We ran r2SCAN on Na2LaYO4 (C2/m) (-1% uniaxial strain along [100]) and found that its harmonic mean of the directional hole effective masses is 1.518 m_e, its elastic strain energy is 0.427 meV atom⁻¹ and its applied uniaxial stress (σ > 0 for tension) is -0.920 GPa.

When InGaAs₂ (indium gallium arsenide) (P3m1) is calculated with PBE, the a is 4.209 Å, the c-axis lattice parameter is 6.953 Å, the D_calc is 5.206 g/cm3 and the average nearest-neighbor distance is 2.543 Å.

We ran PBE on BaSrZr₂O₆ (barium strontium zirconium oxide) (Cmmm) and found that its heat of formation is -3.27 eV/atom.

When InGa2P3 (P3m1) is calculated with PBEsol, the K0 is 76 GPa.

When CdZnO₂ (cadmium zinc oxide) (P3m1) ((0001) plane strained biaxially by +1.5%, remaining dimensions unchanged) is calculated with MACE-MPA-0 (machine-learned potential), the elastic strain energy is 4.384 meV atom⁻¹ and the avg. in-plane stress (+ = tension) is 3.106 GPa.

When InBN2 (P3m1) (on the lattice of GaBN2) is calculated with r2SCANh, the computed Eg (direct) is 2.722 eV.

When CuFeC2O6 (R-3) (-2.25% biaxial strain in the (0001) plane, other dimensions held) is calculated with B3LYP, the magnetic moment per atom is 0.50 μ_B/atom.

When Mg4SnGeSi2N8 (P1) (-2% uniaxial strain along [001]) is calculated with PBEsol, the V/N is 11.6 Å³/atom.